First-principles data

- trigonal ZrNi₆Ge₆ [P-31m], V_Ge⁰ center (site 2 of 3), pure-element reservoirs, 39-atom supercell: DFT (LDA) (remark: doubtful: it includes the strain energy of another functional's geometry) formation energy 1.92 eV